formula, case, theory, remark, result
"atomic O adsorbed on bare α-quartz SiO2(0001), closed by siloxane bridges", adsorbate loading of 0.70 per nm², ωB97M-V//r²SCAN+rVV10, not checked against measurements, adsorption energy E_ads (negative = exothermic) -0.08 eV; E(adsorbate/surface) − E(surface) − ½E(O2) 2.60 eV
underdense amorphous InGaZnO4 of density 5.53 g/cm³, "Zn atom (bonded to 4 O; 3.24 Å from the defect) at an O vacancy holding one H (charge +1; as H on metal; the missing O was bonded to 1 In, 1 Ga and 1 Zn; nearest metals Zn at 1.9 Å, In at 2.1 Å, Ga at 2.7 Å, Zn at 3.4 Å and Zn at 3.4 Å)", r2SCAN, "not checked against measurements; a learned potential made the glass; includes a lasting rearrangement of the glass; without the cell's charged background, about 0.2 eV higher per unit of positive charge; with the core hole its sign may differ", "ΔEB(Zn 1s, initial state) with respect to the pristine-film Zn average 0.26 eV; defect-induced initial-state shift in the Zn 1s binding energy of the same atom 0.13 eV"